Calculated properties

Crystal  Symmetry  Functional  Remark  Maximum zone-center phonon frequency (no LO-TO splitting) [cm^-1]
Fe2Pt7  P-62m  EAM (force field)  without LO-TO splitting  213
Cs2UI6  P-3m1  PET-OMat-S (machine-learned potential)  without LO-TO splitting  142
SrMgS2  Pmmn  MACE-MPA-0 (machine-learned potential)  without LO-TO splitting  368
PtAu3Cu2Al10  Amm2  EAM (force field)  doubtful: it relaxed to a cell whose proportions differ from the given one's by over 8%; without LO-TO splitting  305
MnNi6Ga  P-6m2  PET-OMat-S (machine-learned potential)  without LO-TO splitting  286
ScSiSe3  P-31m  rVV10  without LO-TO splitting  544
AgBaOH  P4/nmm  MACE-MPA-0 (machine-learned potential)  without LO-TO splitting  848
TaW6Al  R-3m  DFT-PBEsol  without LO-TO splitting  313
cadmium aluminate  P-42m  DFT-PBEsol  without LO-TO splitting  724
RuF2Cl2  Cmmm  rVV10  not the ground state; without LO-TO splitting  610
LaCoSn6  P4/mmm  hybrid DFT (HSE06)  without LO-TO splitting  164
HfRu3Si4  Pm  PET-OMat-S (machine-learned potential)  without LO-TO splitting  471
TaGe  P63/mmc  DFT-PBEsol  without LO-TO splitting  303
CsKNa2Mg4P4  I4mm  PET-OMAD-S (machine-learned potential)  without LO-TO splitting  364
RuAl3Co2  P3m1  PET-OMat-S (machine-learned potential)  without LO-TO splitting  355
RbMgSb  P4/nmm  PBEsol+D3(BJ)  without LO-TO splitting  281